Al4PAs2Sb in Pmm2, in the unit cell of Ga4PAs2Sb by RPBE => computed band gap 0.97 eV